{"formula": "LaCu2Pt3", "sg": "Cmmm", "xc": "RPBE", "remark": "doubtful: it includes the strain energy of another functional's geometry", "energy of mixing from LaCu5 and LaPt5 in the P6/mmm structure [meV/atom]": -128.5}
{"formula": "LaCuPt4", "sg": "Cmmm", "xc": "PBE", "remark": "doubtful: it includes the strain energy of another functional's geometry", "energy of mixing from LaCu5 and LaPt5 in the P6/mmm structure [meV/atom]": -66.81}